First-principles data

DFT-HSE06 run on m-HfO2, C(i) defect, charge +1, spin 1/2, about C1 symmetry, nucleus: Hf with 7 O at 2.05 to 2.34 Å and 1 C at 2.32 Å, 2.32 Å from the atom with the most spin (remark: the isotropic part lacks core polarization) finished: isotropic ¹⁷⁷Hf hyperfine coupling a = -18.2 MHz, axial ¹⁷⁷Hf hyperfine coupling b (A∥ = a + 2b) = -0.72 MHz